Computed values

| crystal | space group | method | result |
|---|---|---|---|
| AgPtMg | C2/m | r²SCAN | EFG V_zz (Pt) -13.8 ×10²¹ V/m²; Pt quadrupolar asymmetry parameter η_Q 0.80 |
| PtFe8Ta3 | R3m | r²SCAN | EFG V_zz (Pt) 0.02 ×10²¹ V/m² |
| Sr2Au6Al3 | R-3c | r²SCAN | EFG V_zz (Au) 22.1 ×10²¹ V/m²; Au quadrupolar asymmetry parameter η_Q 0.65 |
| GaAu2Cu8 | P-1 | r²SCAN | EFG V_zz (Au) 3.86 ×10²¹ V/m²; Au quadrupolar asymmetry parameter η_Q 0.29; Au quadrupolar coupling magnitude 51.1 MHz; maximum gold nuclear quadrupole resonance (NQR) frequency 25.9 MHz |
| Pt4Ir2W | C2/m | r²SCAN | EFG V_zz (Ir) -7.97 ×10²¹ V/m²; Ir quadrupolar asymmetry parameter η_Q 0.15; Ir quadrupolar coupling magnitude 157 MHz; maximum iridium nuclear quadrupole resonance (NQR) frequency 79.0 MHz |
| InAu2Tm2 | P4/mbm | r²SCAN | EFG V_zz (Au) 17.7 ×10²¹ V/m²; Au quadrupolar asymmetry parameter η_Q 0.85; Au quadrupolar coupling magnitude 235 MHz; maximum gold nuclear quadrupole resonance (NQR) frequency 131 MHz |
| AuNb3C | Cmcm | r²SCAN | EFG V_zz (Au) 28.0 ×10²¹ V/m²; Au quadrupolar asymmetry parameter η_Q 0.73; Au quadrupolar coupling magnitude 370 MHz; maximum gold nuclear quadrupole resonance (NQR) frequency 201 MHz; C quadrupolar asymmetry parameter η_Q 0.40 |
| Zn2AuAg | Cm | r²SCAN | EFG V_zz (Au) -5.85 ×10²¹ V/m²; Au quadrupolar asymmetry parameter η_Q 0.02; Au quadrupolar coupling magnitude 77.4 MHz; maximum gold nuclear quadrupole resonance (NQR) frequency 38.7 MHz |
| Ir2NbHfLa | I-4m2 | r²SCAN | EFG V_zz (Ir) -23.4 ×10²¹ V/m²; Ir quadrupolar asymmetry parameter η_Q 0.24; Ir quadrupolar coupling magnitude 462 MHz; maximum iridium nuclear quadrupole resonance (NQR) frequency 233 MHz |
| Hg2As3Cl | C2/c | r2SCAN+rVV10 | EFG V_zz (Hg) -58.2 ×10²¹ V/m²; Hg quadrupolar asymmetry parameter η_Q 0.11; Hg quadrupolar coupling magnitude 545 MHz; maximum mercury nuclear quadrupole resonance (NQR) frequency 273 MHz |
| AuPdY | I4mm | r²SCAN | EFG V_zz (Au) -14.9 ×10²¹ V/m²; Au quadrupolar asymmetry parameter η_Q 0.00; Au quadrupolar coupling magnitude 197 MHz; maximum gold nuclear quadrupole resonance (NQR) frequency 98.4 MHz |
| AuAlO2 | R-3m | r²SCAN | EFG V_zz (Au) -12.8 ×10²¹ V/m²; Au quadrupolar asymmetry parameter η_Q 0.00; Au quadrupolar coupling magnitude 169 MHz; maximum gold nuclear quadrupole resonance (NQR) frequency 84.6 MHz |
| Au2AgBa2 | Immm | r²SCAN | EFG V_zz (Au) 22.8 ×10²¹ V/m²; Au quadrupolar asymmetry parameter η_Q 0.02; Au quadrupolar coupling magnitude 302 MHz; maximum gold nuclear quadrupole resonance (NQR) frequency 151 MHz |
| AuPt5Mg6 | Cmmm | r²SCAN | EFG V_zz (Au) 19.8 ×10²¹ V/m²; Au quadrupolar asymmetry parameter η_Q 0.05; Au quadrupolar coupling magnitude 262 MHz; maximum gold nuclear quadrupole resonance (NQR) frequency 131 MHz |
| IrMnCr2N | Pmm2 | r²SCAN | EFG V_zz (Ir) 4.10 ×10²¹ V/m²; Ir quadrupolar asymmetry parameter η_Q 0.44 |
| AuPtLa2 | P21/m | r²SCAN | EFG V_zz (Pt) 17.1 ×10²¹ V/m²; Pt quadrupolar asymmetry parameter η_Q 0.91; EFG V_zz (Au) 21.0 ×10²¹ V/m²; Au quadrupolar asymmetry parameter η_Q 0.44; Au quadrupolar coupling magnitude 278 MHz; maximum gold nuclear quadrupole resonance (NQR) frequency 144 MHz |